{"formula": "bare Ru(0001)", "case": "reaction Hhfac → C5HF6O2* + H* (by C-H scission; Hhfac = hexafluoroacetylacetone (enol)), 1.01 nm² cell, gas at 10 Pa", "xc": "transition-state theory on r2SCAN+rVV10", "remark": "this method missed its lab check on sticking probabilities; assumes that the H is carried off", "log10 of the net rate per site in s⁻¹ at 150 °C, ignoring competing reactions": 4.2, "log10 of the net rate per site in s⁻¹ at 250 °C, ignoring competing reactions": 4.2, "log10 of the net rate per site in s⁻¹ at 350 °C, ignoring competing reactions": 4.2, "log10 of the net rate per site in s⁻¹ at 450 °C, ignoring competing reactions": 4.1}
{"formula": "amorphous HfO2 with 6.7 OH/nm²", "case": "reaction O-H* + Hf(NMe2)4 → O-Hf(NMe2)3* + HNMe2 (Hf(NMe2)4 = tetrakis(dimethylamido)hafnium) at a full inhibitor layer of butylphosphonic acid (bound by BuPO3H2 + OH* → PC4H10O3* + H2O; 3.3 per nm²), at a gas pressure of 10 Pa, in a 1.19 nm² simulation cell", "xc": "transition-state theory on r2SCAN+rVV10", "remark": "not checked against measurements; from a constrained structure, not a true saddle; one patch of a glass that a learned potential made; with estimated vibrations", "log10 of the net rate per site in s⁻¹ at 150 °C, ignoring competing reactions": -23.9, "log10 of the net rate per site in s⁻¹ at 250 °C, ignoring competing reactions": -20.8, "log10 of the net rate per site in s⁻¹ at 350 °C, ignoring competing reactions": -18.6}
{"formula": "amorphous Si3N4 with 4.3 NH2 and 4.3 NH per 100 Å² of surface", "case": "reaction N-H* + GeH4 → N-GeH3* + H2, at a gas pressure of 10 Pa, in a 1.16 nm² simulation cell", "xc": "transition-state theory on optB88-vdW//r2SCAN+rVV10", "remark": "r2SCAN+rVV10 missed its lab check on sticking probabilities; its edge-sharing tetrahedra may be unusually reactive; one patch of a glass that a learned potential made; the slab has a lower form", "log10 of the net rate per site in s⁻¹ at 150 °C, ignoring competing reactions": -17.2, "log10 of the net rate per site in s⁻¹ at 250 °C, ignoring competing reactions": -13.8, "log10 of the net rate per site in s⁻¹ at 350 °C, ignoring competing reactions": -11.4, "log10 of the net rate per site in s⁻¹ at 450 °C, ignoring competing reactions": -9.7}
{"formula": "methylated amorphous SiO2 with 2.8 Si-CH3/nm² and 1.4 OH/nm² (model of SiOCH)", "case": "reaction O-[C6H15Si]* + Ru(EtCp)2 → O-Ru(EtCp)* + [C6H15Si]EtCp (Ru(EtCp)2 = bis(ethylcyclopentadienyl)ruthenium) at a full inhibitor layer of butyl(dimethylamino)dimethylsilane (bound by SiMe2(nBu)(NMe2) + H* → SiC6H15* + C2H7N; 0.7 per nm²), at a gas pressure of 10 Pa, in a 1.45 nm² simulation cell", "xc": "transition-state theory on rev-vdW-DF2//r2SCAN+rVV10", "remark": "not checked against measurements; a higher saddle may lie on the way; from a constrained structure, not a true saddle; one patch of a glass that a learned potential made; the slab may have a lower form; with estimated vibrations", "log10 of the net rate per site in s⁻¹ at 150 °C, ignoring competing reactions": -37.3, "log10 of the net rate per site in s⁻¹ at 250 °C, ignoring competing reactions": -30.3, "log10 of the net rate per site in s⁻¹ at 350 °C, ignoring competing reactions": -25.6}
{"formula": "clean (110) surface of tungsten", "case": "reaction TaCl5 → TaCl4* + Cl* at a full inhibitor layer of aniline (bound by aniline → C6H6N* + ½ H2; 2.0 per nm²), less one molecule per cell,, at a gas pressure of 10 Pa, in a 1.48 nm² simulation cell", "xc": "transition-state theory on r2SCAN+rVV10", "remark": "not checked against measurements; the inhibitors move aside, over an unknown barrier; the product can fall back, so it assumes a further step that takes 1 s; with estimated vibrations", "log10 of the net rate per site in s⁻¹ at 250 °C, ignoring competing reactions": -0.2, "log10 of the net rate per site in s⁻¹ at 400 °C, ignoring competing reactions": -0.1, "log10 of the net rate per site in s⁻¹ at 550 °C, ignoring competing reactions": -0.1}
{"formula": "clean TiN(100) surface", "case": "reaction [C4H10O3Si]H* + Ru(EtCp)2 → [C4H10O3Si]Ru(EtCp)* + EtCpH (Ru(EtCp)2 = bis(ethylcyclopentadienyl)ruthenium) at a full inhibitor layer of butyltrihydroxysilane (bound by Si(nBu)(OH)3 → SiC4H11O3* + ½ H2; 5.6 per nm²), less one molecule per cell,, at a gas pressure of 10 Pa, in a 1.78 nm² simulation cell", "xc": "transition-state theory on rev-vdW-DF2//r2SCAN+rVV10", "remark": "not checked against measurements; from a constrained structure, not a true saddle; the final products' energy is unknown; with estimated vibrations", "log10 of the net rate per site in s⁻¹ at 150 °C, ignoring competing reactions": -67.9, "log10 of the net rate per site in s⁻¹ at 250 °C, ignoring competing reactions": -55.1, "log10 of the net rate per site in s⁻¹ at 350 °C, ignoring competing reactions": -46.4}
{"formula": "a-Si2N2O with NH2, OH and NH surface densities of 1.7, 3.4 and 3.4 nm⁻²", "case": "reaction O-H* + HfCp(NMe2)3 → O-Hf(C5H5)(NMe2)2* + HNMe2 (HfCp(NMe2)3 = (cyclopentadienyl)tris(dimethylamido)hafnium), at a gas pressure of 10 Pa, in a 1.18 nm² simulation cell", "xc": "transition-state theory on rev-vdW-DF2//r2SCAN+rVV10", "remark": "this method missed its lab check on sticking probabilities; its edge-sharing tetrahedra may be unusually reactive; one patch of a glass that a learned potential made; the slab has a lower form", "log10 of the net rate per site in s⁻¹ at 150 °C, ignoring competing reactions": 4.1, "log10 of the net rate per site in s⁻¹ at 250 °C, ignoring competing reactions": 3.9, "log10 of the net rate per site in s⁻¹ at 350 °C, ignoring competing reactions": 3.1, "log10 of the net rate per site in s⁻¹ at 450 °C, ignoring competing reactions": 2.3}
{"formula": "amorphous Al2O3 with 7.2 OH per nm²", "case": "reaction [C2H5S2]* + MoO2Cl2 → Cl* + [C2H5S2]MoO2Cl at a full inhibitor layer of 1,2-ethanedithiol (bound by ethanedithiol + OH* → C2H5S2* + H2O; 2.7 per nm²), less one molecule per cell,, 1.11 nm² cell, gas at 10 Pa", "xc": "transition-state theory on r2SCAN+rVV10", "remark": "not checked against measurements; one patch of a glass that a learned potential made; the slab has a lower form; with estimated vibrations", "log10 of the net rate per site in s⁻¹ at 250 °C, ignoring competing reactions": 3.9, "log10 of the net rate per site in s⁻¹ at 400 °C, ignoring competing reactions": 3.0, "log10 of the net rate per site in s⁻¹ at 550 °C, ignoring competing reactions": 2.2}
{"formula": "clean (111) surface of copper", "case": "reaction BuCCH → C6H9* + H* (by C-H scission; BuCCH = 1-hexyne), at a gas pressure of 10 Pa, in a 0.88 nm² simulation cell", "xc": "transition-state theory on r2SCAN+rVV10", "remark": "this method missed its lab check on sticking probabilities; assumes that the H is carried off", "log10 of the net rate per site in s⁻¹ at 150 °C, ignoring competing reactions": -3.4, "log10 of the net rate per site in s⁻¹ at 250 °C, ignoring competing reactions": 0.0, "log10 of the net rate per site in s⁻¹ at 350 °C, ignoring competing reactions": 2.3, "log10 of the net rate per site in s⁻¹ at 450 °C, ignoring competing reactions": 3.2}
{"formula": "bare Mo(110)", "case": "reaction [C2H5O]* + Mo(PhEt)2 → [C2H5O]Mo(PhEt)* + PhEt (Mo(PhEt)2 = bis(ethylbenzene)molybdenum) at a full inhibitor layer of ethanol (bound by EtOH → C2H5O* + ½ H2; 5.9 per nm²), 1.54 nm² cell, gas at 10 Pa", "xc": "transition-state theory on rev-vdW-DF2//r2SCAN+rVV10", "remark": "not checked against measurements; from a constrained structure, not a true saddle; the final products' energy is unknown; with estimated vibrations", "log10 of the net rate per site in s⁻¹ at 150 °C, ignoring competing reactions": -44.9, "log10 of the net rate per site in s⁻¹ at 250 °C, ignoring competing reactions": -36.8, "log10 of the net rate per site in s⁻¹ at 350 °C, ignoring competing reactions": -31.2}
{"formula": "amorphous MoO3 with 4.1 OH/nm² (model of the native oxide on Mo)", "case": "reaction O-H* + HfCpCl3 → O-HfCl3* + CpH (HfCpCl3 = trichloro(cyclopentadienyl)hafnium), at a gas pressure of 10 Pa, in a 1.46 nm² simulation cell", "xc": "transition-state theory on HSE06-D3(BJ)//r2SCAN+rVV10", "remark": "r2SCAN+rVV10 missed its lab check on sticking probabilities; one patch of a glass that a learned potential made; with estimated vibrations", "log10 of the net rate per site in s⁻¹ at 150 °C, ignoring competing reactions": -8.0, "log10 of the net rate per site in s⁻¹ at 250 °C, ignoring competing reactions": -6.8, "log10 of the net rate per site in s⁻¹ at 350 °C, ignoring competing reactions": -6.0, "log10 of the net rate per site in s⁻¹ at 450 °C, ignoring competing reactions": -5.4}
{"formula": "clean NiSi(010) (Pnma setting, b the shortest axis)", "case": "reaction HfCl4 → HfCl3* + Cl* (with further changes of bonds), at a gas pressure of 10 Pa, in a 1.13 nm² simulation cell", "xc": "transition-state theory on rev-vdW-DF2//r2SCAN+rVV10", "remark": "this method missed its lab check on sticking probabilities; includes a rearrangement of the surface; other bonds change too; the product can fall back, so it assumes a further step that takes 1 s; the product is barely a minimum; the slab has a lower form", "log10 of the net rate per site in s⁻¹ at 150 °C, ignoring competing reactions": -3.4, "log10 of the net rate per site in s⁻¹ at 250 °C, ignoring competing reactions": -2.6, "log10 of the net rate per site in s⁻¹ at 350 °C, ignoring competing reactions": -3.3, "log10 of the net rate per site in s⁻¹ at 450 °C, ignoring competing reactions": -4.6}
{"formula": "dimerized (100) face of Si0.5Ge0.5 (2×1 reconstruction, every dimer atom singly H-terminated)", "case": "reaction Ge-H* + SiH2Cl2 → Ge-SiH2Cl* + HCl, at a gas pressure of 10 Pa, in a 1.22 nm² simulation cell", "xc": "transition-state theory on ωB97M-V//r2SCAN+rVV10", "remark": "r2SCAN+rVV10 missed its lab check on sticking probabilities; one random arrangement of the alloy; with estimated vibrations", "log10 of the net rate per site in s⁻¹ at 150 °C, ignoring competing reactions": -18.1, "log10 of the net rate per site in s⁻¹ at 250 °C, ignoring competing reactions": -14.5, "log10 of the net rate per site in s⁻¹ at 350 °C, ignoring competing reactions": -12.0, "log10 of the net rate per site in s⁻¹ at 450 °C, ignoring competing reactions": -10.2}
{"formula": "amorphous InGaZnO4 with 6.9 OH per nm²", "case": "reaction Ru(EtCp)2 → Ru(EtCp)* + EtCp* (Ru(EtCp)2 = bis(ethylcyclopentadienyl)ruthenium), 1.16 nm² cell, gas at 10 Pa", "xc": "transition-state theory on r2SCAN+rVV10", "remark": "this method missed its lab check on sticking probabilities; crowded by its periodic images; one patch of a glass that a learned potential made; the product can fall back, so it assumes a further step that takes 1 s; the saddle covers only part of the step; the slab has a lower form; with estimated vibrations", "log10 of the net rate per site in s⁻¹ at 150 °C, ignoring competing reactions": -23.3, "log10 of the net rate per site in s⁻¹ at 250 °C, ignoring competing reactions": -21.2, "log10 of the net rate per site in s⁻¹ at 350 °C, ignoring competing reactions": -20.2, "log10 of the net rate per site in s⁻¹ at 450 °C, ignoring competing reactions": -19.4}
{"formula": "amorphous Ta2O5 with 4.7 OH/nm²", "case": "reaction Hf(OtBu)4 → Hf(OtBu)3* + OtBu* (Hf(OtBu)4 = tetrakis(tert-butoxo)hafnium), at a gas pressure of 10 Pa, in a 1.27 nm² simulation cell", "xc": "transition-state theory on ωB97M-V//r2SCAN+rVV10", "remark": "r2SCAN+rVV10 missed its lab check on sticking probabilities; crowded by its periodic images; one patch of a glass that a learned potential made; the product can fall back, so it assumes a further step that takes 1 s; the slab has a lower form; with estimated vibrations", "log10 of the net rate per site in s⁻¹ at 150 °C, ignoring competing reactions": -4.8, "log10 of the net rate per site in s⁻¹ at 250 °C, ignoring competing reactions": -4.3, "log10 of the net rate per site in s⁻¹ at 350 °C, ignoring competing reactions": -4.0, "log10 of the net rate per site in s⁻¹ at 450 °C, ignoring competing reactions": -4.7}
{"formula": "native copper oxide modeled as Cu2O(100) with 5.6 bridging OH nm⁻²", "case": "reaction C2H3O2* + H2 → AcOH + H* at a full inhibitor layer of acetic acid (bound by AcOH + OH* → C2H3O2* + H2O; 5.6 per nm²), at a gas pressure of 10 Pa, in a 1.43 nm² simulation cell", "xc": "transition-state theory on rev-vdW-DF2//r2SCAN+rVV10", "remark": "r2SCAN+rVV10 missed its lab check on layers' densities and losses; a lower path may exist; the reference surface relaxed to a lower form", "log10 of the net rate per site in s⁻¹ at 150 °C, ignoring competing reactions": -7.9, "log10 of the net rate per site in s⁻¹ at 250 °C, ignoring competing reactions": -5.9, "log10 of the net rate per site in s⁻¹ at 350 °C, ignoring competing reactions": -4.6, "log10 of the net rate per site in s⁻¹ at 450 °C, ignoring competing reactions": -3.6}
{"formula": "Si(100)-(2×1):H with one H per dimer atom", "case": "reaction Si-H* + hexyne → Si-(hexyne·H)* (hexyne = 3-hexyne), at a gas pressure of 10 Pa, in a 1.18 nm² simulation cell", "xc": "transition-state theory on optB88-vdW//r2SCAN+rVV10", "remark": "r2SCAN+rVV10 missed its lab check on sticking probabilities; a higher saddle may lie on the way; an unconfirmed saddle", "log10 of the net rate per site in s⁻¹ at 150 °C, ignoring competing reactions": -8.9, "log10 of the net rate per site in s⁻¹ at 250 °C, ignoring competing reactions": -7.4, "log10 of the net rate per site in s⁻¹ at 350 °C, ignoring competing reactions": -6.3, "log10 of the net rate per site in s⁻¹ at 450 °C, ignoring competing reactions": -5.5}
{"formula": "hydroxylated m-ZrO2(-111) with 4.5 bridging OH/nm²", "case": "reaction O-H* + Ru(tmm)(CO)3 → O-Ru(CO)3(tmm·H)* (Ru(tmm)(CO)3 = tricarbonyl(trimethylenemethane)ruthenium) at a full inhibitor layer of (dimethylamino)trimethylsilane (bound by SiMe3(NMe2) + H* → SiC3H9* + C2H7N; 3.0 per nm²), at a gas pressure of 10 Pa, in a 1.33 nm² simulation cell", "xc": "transition-state theory on r2SCAN+rVV10", "remark": "not checked against measurements; from a constrained structure, not a true saddle; the final products' energy is unknown; with estimated vibrations", "log10 of the net rate per site in s⁻¹ at 150 °C, ignoring competing reactions": -45.8, "log10 of the net rate per site in s⁻¹ at 250 °C, ignoring competing reactions": -37.1, "log10 of the net rate per site in s⁻¹ at 350 °C, ignoring competing reactions": -31.2}
{"formula": "amorphous TiO2 with 4.1 OH/nm²", "case": "reaction C3H9OSi* + H2 → C3H10OSi + H* at a full inhibitor layer of (dimethylamino)trimethylsilane (bound by SiMe3(NMe2) + H* → SiC3H9* + C2H7N; 3.4 per nm²), at a gas pressure of 10 Pa, in a 1.46 nm² simulation cell", "xc": "transition-state theory on rev-vdW-DF2//r2SCAN+rVV10", "remark": "r2SCAN+rVV10 missed its lab check on layers' densities and losses; one patch of a glass that a learned potential made", "log10 of the net rate per site in s⁻¹ at 150 °C, ignoring competing reactions": -18.3, "log10 of the net rate per site in s⁻¹ at 250 °C, ignoring competing reactions": -14.2, "log10 of the net rate per site in s⁻¹ at 350 °C, ignoring competing reactions": -11.4, "log10 of the net rate per site in s⁻¹ at 450 °C, ignoring competing reactions": -9.4}